Simulation summary

HfFe3PtNi (Pmm2), at 2.5 GPa by GAM => net magnetization 1.42 Bohr magnetons per atom